DFT results

| compound | case | functional | remark | frozen-atom removal energy (to take neutral Cl far away with every atom frozen) [eV] |
|---|---|---|---|---|
| Si(100)(2×1) with H–Si–Si–H dimers after taking up 2.5 × 10¹⁴ HCl/cm² | recoil ejection of Cl from the surface, 1.18 nm² slab at 0 K, outermost Cl launched along the outward normal, 1 bond to substrate Si | r2SCAN+rVV10 on r2SCAN geometries | the same calculation in r2SCAN missed its lab check on differences between elements' cohesive energies | 4.59 |